According to mBEEF, TaMoN2 in P-3m1 has a density of states within about 0.2 eV of the Fermi level of 0.395 states/eV per atom and a mean Fermi velocity of 6.205 10⁵ m/s.

At the DFT (r2SCAN) level, Sr2Pd2In3 in C2/m, No. 12 shows a density of states within about 0.2 eV of the Fermi level of 0.460 states/eV per atom.